Calculated properties

Zr2O (space group P-3m1) by r2SCAN meta-GGA -> density of states within about 0.4 eV of the Fermi energy 0.313 states/eV per atom
ordered TaW4.5Mo0.5(10-10) surface (space group P-3m1), thickness t = 11.6 Å by r2SCAN meta-GGA -> work function Φ 4.2 eV
WRu2Si, thin film exposing the (110) face, thickness ≈ 8 Å, indices referred to the ordered cell, Fe substituted for the outermost Ru by DFT (PBEsol) -> work function Φ 4.7 eV
Hf2Ta3Nb2C7 (space group I4mm) by DFT (PBEsol) -> B_0 309 GPa
NbCoCuIn(110) surface (space group F-43m), thickness t = 4.3 Å by SCAN+rVV10 (remark: doubtful: it includes the strain energy of another functional's geometry) -> surface energy σ 1.9 J/m2
KNa2NiO2 (space group I4/mmm) by optB88-vdW -> density of states within about 0.4 eV of the Fermi energy 0.453 states/eV per atom, spin polarization near E_F -97.70 %, largest local magnetic moment (spin contribution) 0.714 Bohr magnetons
SrMgZn2(11-20) surface (space group R-3m), thickness t = 6.9 Å by DFT-LDA -> surface energy σ 1.1 J/m2
GeO2 (space group Pnma), Ga substituting for Ge, 1 in 8 by r2SCAN meta-GGA -> computed maximum gap around the Fermi energy 3.382 eV, computed HOMO-LUMO gap 0.000 eV; vs measured: undoped GeO2 (rutile, P42/mnm): band gap = 4.68 eV
VPd5Cu4 (space group P4/mmm), (101) surface, 11.8 Å film by HSE06 hybrid DFT -> magnetic moment 0.3 μ_B/atom
ScTiAl6 (space group P4/mmm), neutral Al-on-Ti antisite, 64-atom cell, from the pure elements by SevenNet-l3i5 (machine-learned potential) -> E_f 1.9 eV
AgCu2MnSe4 (space group I-42m), S substituting for Se, 25% S by DFT-LDA -> density of states within about 0.4 eV of the Fermi energy 0.496 states/eV per atom, spin polarization near E_F 51.77 %, total magnetization of the cell 2.033 Bohr magnetons, largest local magnetic moment (spin contribution) 2.898 Bohr magnetons
VW(100) surface (space group Cmmm), thickness t = 4.6 Å by r²SCAN+D3(BJ)-ATM -> work function Φ 3.8 eV
CaIrInGa2Al(001) surface (space group Pmma), thickness t = 7.1 Å by r2SCAN meta-GGA -> surface energy σ 1.1 J/m2
Pt2Ni(001) surface (space group I4/mmm), thickness t = 16.5 Å by HSE06 hybrid DFT -> computed bandgap 0.0 eV
Ba2SrCl6 (space group Immm), (110) surface, 8.2 Å film by r2SCAN meta-GGA -> EA 1.4 eV
MgCdS2 (space group P3m1), neutral Cd vacancy (site 2 of 2), 32-atom cell by r2SCAN meta-GGA -> mean outward NN displacement Δr around the defect -0.102 Å, largest displacement of a host atom 0.187 Å